{"compound": "BeHgZnS₃", "space_group": "Imm2, no. 44", "system": "(100) plane strained biaxially by +1.5%, remaining dimensions unchanged", "method": "ωB97X", "calculated smallest valence-to-conduction band gap at the same k-point [eV]": 6.993}
{"compound": "Ni₂SnSb", "space_group": "R3̄m, no. 166", "system": "in the Au₂SnSb lattice", "method": "PBEsol", "calculated E_gap [eV]": 0.00}
{"compound": "Cs₂SrMnI₂Br₄", "space_group": "I4/mmm, no. 139", "method": "vdW-DF-cx", "V/N [Å3/atom]": 37.2}
{"compound": "ordered BaSe₀.₂₅Te₀.₇₅", "space_group": "Pmmm, no. 47", "system": "pressure: 1.5 GPa", "method": "r2SCAN", "d_max from Ba to its first coordination shell [Å]": 3.521, "volume change [%]": -4.128}
{"compound": "ordered Sc₀.₅Al₀.₅N", "space_group": "R3m, no. 160", "system": "uniaxial strain ∥ [0001]: +2%", "method": "PBEsol", "calculated E_gap [eV]": 2.94}
{"compound": "Mg₃Cu₂", "space_group": "P3̄m1, no. 164", "method": "PBEsol", "softest optical mode frequency at q = 0 (negative if unstable) [cm⁻¹]": 116.6, "phonon contribution to the basal-plane electrical resistivity at 300 K [micro-ohm cm]": 6.923, "300 K lattice-scattering resistivity along c [micro-ohm cm]": 6.821, "electron-phonon coupling parameter": 0.329, "mean free path of electrons at 300 K [nm]": 13.26}
{"compound": "Cr3Si-type V₃Ni", "method": "r2SCAN+rVV10", "density of electronic states g(E) within roughly 0.2 eV on either side of the Fermi level [states/eV per atom]": 1.380}
{"compound": "Rb2TiCl4Br2", "space_group": "I4/mmm", "method": "PBEsol", "V/N [Å3/atom]": 28.6}
{"compound": "wurtzite carborundum", "system": "+1.6% axial strain along [11̄00] at fixed cross-section", "measured": "unstrained SiC (cubic, F-43m): smallest direct gap 6.0 eV (300 K)", "method": "HSE06", "calculated smallest valence-to-conduction band gap at the same k-point [eV]": 4.970}
{"compound": "AuRhTe₂", "space_group": "R3̄m, no. 166", "method": "PBEsol", "ΔEf [eV per atom]": -0.17}
{"compound": "Al4SiC4", "space_group": "P63mc", "system": "+2.25% uniaxial strain along [11-20]", "method": "PET-OMat-S (machine-learned potential)", "strain energy per atom [meV per atom]": 5.084, "tension-positive uniaxial stress [GPa]": 6.269}
{"compound": "Ta₂Mn₂Ir₃Rh", "space_group": "Fmmm, no. 69", "method": "HSE12", "V/N [Å3/atom]": 15.0}